compound; symmetry; system; method; remark; result
2H-WSe2; P63/mmc; interstitial B, with the pure elements as reservoirs; HSE06 hybrid DFT; "a lower state may be missing; not checked against measurements"; "formation energy with Fermi level in mid gap 2.98 eV; most stable charge with Fermi level in mid gap 0.00 e; formation energy with Fermi level at valence band top (charge +1) 2.44 eV; formation energy with Fermi level at valence band top (charge 0) 2.98 eV; formation energy with Fermi level at valence band top (charge -1) 3.75 eV"
tetragonal PbTiO₃; -; C incorporated on the Pb sublattice, with the pure elements as reservoirs; rev-vdW-DF2 with HSE06 band edges; not checked against measurements; "formation energy with Fermi level in mid gap 2.72 eV; most stable charge with Fermi level in mid gap 2 e"
zinc-blende CdS; F-43m; interstitial C, with the pure elements as reservoirs; HSE06 hybrid DFT; "a lower state may be missing; not checked against measurements"; "formation energy with Fermi level in mid gap 4.85 eV; most stable charge with Fermi level in mid gap 1 e; formation energy with Fermi level at valence band top (charge +4) 1.64 eV; formation energy with Fermi level at valence band top (charge +3) 1.94 eV; formation energy with Fermi level at valence band top (charge +1) 3.79 eV; formation energy with Fermi level at valence band top (charge 0) 5.31 eV"
zinc indium gallium oxide ZnInGaO₄; No. 160; K incorporated on the Ga sublattice, with the pure elements as reservoirs; r2SCAN with HSE06 band edges + a polaron self-interaction correction; "not converged with the cell's size; not checked against measurements"; "formation energy with Fermi level in mid gap 6.34 eV; most stable charge with Fermi level in mid gap -1 e"